Calculated properties

monoclinic WTiO₄(001) surface (P2₁, monoclinic), 5.1 Å film by DFT (r2SCAN) -> E_vac − E_VBM 6.32 eV
trigonal TaNb₂N₃ (P-3m1, trigonal) by DFT (LDA) -> electronic DOS in a window of about ±0.4 eV centered on the Fermi energy 0.210 states/eV per atom
cubic Pt₃Al by mBEEF -> electronic DOS in a window of about ±0.4 eV centered on the Fermi energy 0.555 states/eV per atom
rhombohedral Sc₄Ni₂ZnGa(10-10) surface (R-3m, rhombohedral), 3.9 Å film by hybrid DFT (HSE06) -> electronic DOS in a window of about ±0.2 eV centered on the Fermi energy 0.744 states/eV per atom